Computed values

When hexagonal ordered Ti₀.₅Zr₀.₅N (P-6m2, #187) is calculated with DFT-LDA, the atomic volume is 10.3 Å³/atom.